Computed values

gaseous HfCl4(NCMe) (name: (acetonitrile)tetrachlorohafnium) was studied in ωB97M-V//ωB97X-D3(BJ) (remark: not checked against measurements), where its VDE of the rearranged anion equals 3.58 eV.

Within DFT (r2SCAN), an O atom (bonded to 3 In and 1 Ga; 3.28 Å from the defect) at an O vacancy (charge +2; the missing O was bonded to 3 In and 1 Ga; nearest metals In at 2.4 Å, In at 2.4 Å, Ga at 2.5 Å, In at 2.6 Å and Ga at 3.1 Å) in amorphous InGaO_x (In/Ga = 1/1) (remark: not checked against measurements; a learned potential made the glass; includes a lasting rearrangement of the glass; without the cell's charged background, about 0.2 eV higher per unit of positive charge; with the core hole its sign may differ) is found to have an initial-state chemical shift of the O 1s binding energy from its mean in the defect-free film of 0.23 eV and an O 1s BE shift (initial state only, same atom, defective minus pristine) of -0.02 eV.

S on O's site next to interstitial Cu in α-quartz SiO2 (P3221) (charge 0, spin 1/2, about C1 symmetry, nucleus: O with 2 Si at 1.61 to 1.63 Å, 3.4 Å from the atom with the most spin) was studied in PBEsol on HSE06 geometries (remark: this charge is never the stable one), where its a<sub>iso</sub>(¹⁷O) equals -10.0 MHz, its anisotropic ¹⁷O hyperfine coupling constant b (A∥ = a + 2b) equals -2.33 MHz, its oxygen-17 quadrupole coupling constant (QCC) equals -5.03 MHz and its Voronoi spin population of the atom equals 0.016 electrons.

the aqueous cleavage of the Si-O bond of Si(OH)3-OH by HF (4 further explicit waters, etchant at 1 mol/L, associative path) was studied in ωB97M-V/C-PCM//B3LYP-D4 (remark: this method missed its lab check; in ωB97M-V/SMD it lies below a neighboring minimum, so is no barrier from that side), where its ΔG(separated reactants → TS2) at 25 °C (H transfer) equals 28.0 kJ mol⁻¹.

Within DFT (r2SCAN), hafnium (Hf) (P6<sub>3</sub>/mmc, no. 194) (under (0001)[1-100] shear, all other stress components relaxed) is found to have a strain energy at 15.4% shear strain of 86.9 meV per atom, a strain energy at 17.5% shear strain of 105.9 meV per atom and a strain energy at 21% shear strain of 116.6 meV per atom.

An O atom (bonded to 4 Zn; 3.06 Å from the defect) at interstitial H (charge +1; as a hydroxyl; nearest metals Zn at 2.2 Å, Ga at 2.3 Å, Zn at 2.4 Å, Zn at 2.6 Å and Ga at 2.6 Å) in amorphous GaZnO_x (Ga/Zn = 1/1) was studied in DFT (r2SCAN) (remark: such values missed their lab check; a learned potential made the glass), where its NQCC C_Q for ¹⁷O equals 1.81 MHz and its η<sub>Q</sub> equals 0.48.

Within DFT (r2SCAN), an O vacancy in the interface region of SiO<sub>2</sub> on Si(001), model 3 (depth in a-SiO<sub>2</sub> = 5.6 Å, relative to interface 1) (remark: one site in one model; one charge is only metastable; includes a wider rearrangement of the stack; the same calculation in HSE06 missed its lab check) is found to have a +2/+1 CTL with respect to the VBM of Si of 0.90 eV, a +2/0 CTL with respect to the VBM of Si of -0.53 eV and a +1/0 CTL with respect to the VBM of Si of -1.95 eV.

the Si-O hydrolysis step in acidic wet etching of SiGe (modeled by the Si(GeH<sub>3</sub>)<sub>3</sub>-OH cluster) with aqueous H<sub>3</sub>O⁺ (associative pathway, 3 additional explicit waters, etchant concentration 1 mol/L) was studied in PBE0-D3(BJ)/SMD//B3LYP-D4 (remark: this method missed its lab check; probably too high, as the hydronium must stay beside the bond), where its Gibbs free energy barrier at 25 °C (largest rise from the reactants or any preceding minimum) equals 67.4 kJ mol⁻¹ and its per-bond log10 TST rate (rate in s⁻¹) for 1 M etchant at T = 25 °C equals 1.0.